Computed values

At the DFT (r2SCAN) level, AlZn7Sr2 (#115) shows a bulk elastic modulus of 57 GPa.
At the DFT (r2SCAN) level, CuAs2 (#14) shows an E_above_hull of 4 meV per atom, a cohesive energy of 3.22 eV per atom and a crystallographic density Dx of 6.08 g/cm³. When it is measured, the density is 5.97 g/cm³ (paxite, calculated from X-ray cell).
According to DFT (r2SCAN), GaInY4 (#11) has a Ga 4s orbital occupancy per atom of 1.2, a barycentre of the filled part of the Ga 4s band referenced to the Fermi energy of -6.17 eV, a Ga 4p orbital occupancy per atom of 2.6 and a barycentre of the filled part of the Ga 4p band referenced to the Fermi energy of -1.54 eV.
According to r2SCAN+rVV10 shifted to the HSE06 gap, NbCs2BrCl6 (#2) has a n∞ of 2.03, an ε∞ of 4.11, an optical constant n at 589 nm of 1.48, a Δn(λ → ∞) of 0.240, a birefringence at 589 nm of 1.071 and a direct absorption onset at α = 1 μm⁻¹ of 1.58 eV.
At the DFT (r2SCAN) level, Ti2Zr2Y (#127) shows a density of states at the Fermi energy of 1.02 per eV per atom.
At the r2SCAN+rVV10 level, C22H16F6O2S2 (#2) shows a S 3p orbital occupancy per atom of 3.9, an occupied S 3p band centre relative to the VBM of -3.34 eV, a F 2p orbital occupancy per atom of 5.0 and an occupied F 2p band centre relative to the VBM of -7.04 eV.
At the DFT (r2SCAN) level, Sn2PdCa (#11) shows a magnitude of e²qQ/h at the Pd site of 72.1 MHz and a highest Pd NQR frequency of 21.6 MHz.
At the hybrid DFT (HSE06) level, AgGeSiP3 (#8) shows a theoretical band gap of 0.31 eV.
At the DFT (r2SCAN) level, Rh6MgSiAs3 (#187) shows a minimum Rh–As interatomic distance of 2.41 angstrom, a minimum Rh–Si interatomic distance of 2.47 angstrom and a minimum Mg–As interatomic distance of 2.95 angstrom.
At the DFT (r2SCAN) level, Pd6Mg2Te (#189) shows an optical dielectric constant (real part, 633 nm) of -10 and an ε2 at 633 nm of 19.
According to DFT (r2SCAN), Sc2Zn15Al2 (R-3m) has an average Bader charge of Sc of 1.51 e, an average Bader charge of Zn of -0.26 e and an average Bader charge of Al of 0.43 e.
According to DFT (r2SCAN), IrNb2B2 (#71) has a shear elastic modulus of 165 GPa, a Young's modulus of 416 GPa, a lateral contraction ratio ν of 0.26, a crystallographic density Dx of 11 g/cm³, a hydrostatic bulk modulus of 294 GPa and a universal anisotropic index of 0.27.
At the DFT (r2SCAN) level, Ni3Sm2Si5 (#72) shows an absorption cross section per particle volume (C_abs/V) for a small sphere immersed in water, 400 to 700 nm of 14 μm²/μm³ and an absorption cross section per particle volume (C_abs/V) for a small sphere immersed in water, 700 to 1350 nm of 5.8 μm²/μm³.
At the DFT (r2SCAN) level, Sn2Fe (#225) shows an average Bader charge of Fe of -0.01 e and an average Bader charge of Sn of 0.01 e.
At the r2SCAN+U level, NbMnLaBaO6 (#1) shows an electron DOS effective mass of 6.8 m_e, an effective density of states at the conduction band edge at 300 K of 4.4e+20 per cm³, a ΔE to next CB (same spin) of 0.02 eV, an effective mass (holes) of 5.5 m_e, a valence-band density-of-states effective mass of 6.1 m_e and an effective density of states for holes at T = 300 K of 3.8e+20 per cm³.
At the DFT (r2SCAN) level, SrB6 (#221) shows a stiffness coefficient c11 of 435 GPa, a stiffness coefficient c12 of 11.8 GPa and a stiffness coefficient c44 of 79.9 GPa.